{"formula": "La4Mg", "sg": "I4/mmm", "xc": "r²SCAN", "site magnetic moment (max.) [μB]": 0.25, "saturation magnetisation μ_0M_s [T]": 0.04, "unsigned degree of spin polarisation at EF [%]": 13, "energy change from FM to the most stable non-FM ordering [meV per magnetic atom]": 19}
{"formula": "Ni₆Fe₅Ge", "sg": "P4/mmm", "xc": "r²SCAN", "site magnetic moment (max.) [μB]": 3.00, "saturation magnetisation μ_0M_s [T]": 1.537, "unsigned degree of spin polarisation at EF [%]": 59, "energy change from FM to the most stable non-FM ordering [meV per magnetic atom]": 29}
{"formula": "Cr₂TbSi₂C", "sg": "P4/mmm", "xc": "r²SCAN", "remark": "4f moments left out", "site magnetic moment (max.) [μB]": 1.36, "saturation magnetisation μ_0M_s [T]": 0.00, "unsigned degree of spin polarisation at EF [%]": 0.00, "energy change from FM to the most stable non-FM ordering [meV per magnetic atom]": -17}
{"formula": "La6In2C", "sg": "Fm-3m", "xc": "r²SCAN", "remark": "the magnetic order is undecided", "site magnetic moment (max.) [μB]": 0.05, "saturation magnetisation μ_0M_s [T]": 0.05, "unsigned degree of spin polarisation at EF [%]": 12}